According to MACE-MPA-0 (machine-learned potential), NiTiGe4 (space group F222) has a formation enthalpy of -0.2 eV/atom.
At the DFT (PBEsol) level, InKBr3 (space group R3) shows a formation enthalpy of -1.3 eV/atom.
According to optPBE-vdW, ZnHg2STe2 (space group I-4m2) has a formation enthalpy of -0.2 eV/atom.
According to TM, Cd2Mn (space group P4/mmm) (remark: not the ground state) has a formation enthalpy of 0.3 eV/atom.
At the hybrid DFT (HSE06) level, Hg2Mg2STe3 (space group Pmmm) (remark: doubtful: it includes the strain energy of another functional's geometry) shows a formation enthalpy of -0.5 eV/atom.
According to DFT (LDA), Ga3NiSc3Ge2 (space group P-62m) has a formation enthalpy of -0.8 eV/atom.
According to WC, CoGaF6 (space group R-3) (remark: doubtful: it includes the strain energy of another functional's geometry) has a formation enthalpy of -2.1 eV/atom.
At the MS-PBEl level, Co2Nb2SiGe (space group P-4m2) shows a formation enthalpy of -0.6 eV/atom.
At the PET-OMat-S (machine-learned potential) level, NiCoRu5 (space group R3m) shows a formation enthalpy of 0.2 eV/atom.
According to SevenNet-0 (machine-learned potential), MgGeIn2O5 (space group P3m1) (remark: doubtful: it includes the strain energy of another functional's geometry) has a formation enthalpy of -1.5 eV/atom.
At the revTPSS level, copper cobalt tin selenide (space group I-42m) (remark: doubtful: it includes the strain energy of another functional's geometry) shows a formation enthalpy of -0.1 eV/atom.
At the TPSS level, KCsSb3 (space group Fmmm) (remark: doubtful: it includes the strain energy of another functional's geometry) shows a formation enthalpy of -0.4 eV/atom.
At the DFT (PBEsol) level, HfAl2BaO6 (space group R32) shows a formation enthalpy of -3.0 eV/atom.
At the rSCAN level, SnZn3CdO6 (space group R3m) (remark: doubtful: it includes the strain energy of another functional's geometry) shows a formation enthalpy of -1.5 eV/atom.
At the MACE-MPA-0 (machine-learned potential) level, Mg3GeO (space group Pm-3m) shows a formation enthalpy of -1.1 eV/atom.
According to RPA@r²SCAN, CoTaTi2 (space group Ama2) has a formation enthalpy of -0.1 eV/atom.